r2SCAN+rVV10 predicts that wurtzite-type GaN with lithium substituted on 16.7% and tantalum on 16.7% of the cation sites (stress-free, one quasi-random Ga32Li8Ta8N48 cell) (remark: not checked against measurements) has a √(C_33^D/ρ) of 5.49 km s⁻¹.
PBEsol gives wurtzite-type AlN with gallium substituted on 4.17% and gadolinium on 4.17% of the cation sites (stress-free, one quasi-random Al44Ga2Gd2N48 cell) a √(C_33^D/ρ) of 9.84 km s⁻¹.